Calculated properties

formula, symmetry, case, functional, result
Mg2La8In, C2/m, "(001) surface, 15.2 Å film", r2SCAN+SOC, DOS within ~0.2 eV of EF 1.108 states/eV per atom
Hf1 Sr2 Te4, Pbam, "neutral O interstitial defect (O_{i}), relative to the pure elements, supercell of 28 atoms", PBEsol, formation energy E_f -2.50 eV